α-cristobalite SiO2(101) surface with 4.9 single silanol groups per nm², band of the rock of CH3 bonded to Si (the highest in wavenumber of 3 such; 3 modes per cell) at the reacting site before the step O-SiMe3* + Sn(NMe2)4 → O-Sn(NMe2)3* + SiMe3(NMe2) (earlier: SiMe3(NMe2) binds at O-H and loses NMe2 as HNMe2), in-plane cell area of 1.6 nm²; r2SCAN+rVV10 (remark: such values missed their lab check in r2SCAN+rVV10); ω_harm (intensity-weighted mean): 857 cm^-1; ω_harm (D in place of H): 752 cm^-1